DFT results

bixbyite In2O3 in Ia-3, Ir on In's site, charge +3, spin 3/2, on the In site with 6 O at a mean 2.18 Å, about S6 symmetry, nucleus: In with 6 O at 2.12 to 2.26 Å, 6.12 Å from the atom with the most spin, mean of 6 alike / r2SCAN on HSE06 geometries (remark: the isotropic part lacks core polarization) / isotropic ¹¹⁵In hyperfine coupling a: -2.51 MHz / axial ¹¹⁵In hyperfine coupling b (A∥ = a + 2b): 0.13 MHz